Computed values

According to PBEsol ΔSCF on r²SCAN+rVV10 geometries, a surface O atom (bonded to H and Si, and to Al of the adsorbate; 0.1 Å above the adsorbate-free surface's top heavy atom) beside intact adsorbed Al(NMe2)3 on α-cristobalite SiO2(101) with 4.9 single silanols per nm² (coverage 0.61 per nm²) (remark: its lab check passed, but had no case like this; at best metastable, as a reacted form is lower) has an O 1s core ionization energy (relative to the vacuum level of the surface with no adsorbate, calibrated using one experimental peak) of 539.83 eV and an oxygen 1s core-electron binding energy shift (ΔCEBE) from the same level in the substrate of 1.89 eV.
At the HSE06 ΔSCF on r²SCAN+rVV10 geometries level, a surface O atom (bonded to 3 Al, and to Ga of the adsorbate; 0.1 Å below the adsorbate-free surface's top heavy atom) beside intact adsorbed GaEt3 on clean α-Al2O3(0001) surface (adsorbed at a surface density of 0.73 × 10¹⁴ per cm²) (remark: its lab check passed, but had no case like this; at best metastable, as a reacted form is lower) shows an O 1s core ionization energy (relative to the vacuum level of the surface with no adsorbate, calibrated using one experimental peak) of 535.91 eV and an oxygen 1s core-electron binding energy shift (ΔCEBE) from the same level in the substrate of 0.68 eV.